Simulation summary

## TiB2 (space group P6/mmm), (11-20) surface, AlB2-type structure, 16.6 Å slab, relaxed in the 1×1 cell, cut between atomic planes 1.51 Å apart, with Ti and B outermost on both sides
r²SCAN results
electron work function: 4.72 eV
measured: TiB2 (P6/mmm): work function 3.95 eV (Richardson constant A = 35 A/cm2/K2, thermionic emission)

## tungsten (301) surface (space group Im-3m), unreconstructed, vicinal to (100)
LDA on rescaled PBEsol geometries results
remark: not checked against measurements
electron work function: 4.37 eV
measured: W (Im-3m): work function 4.55 eV (thermionic)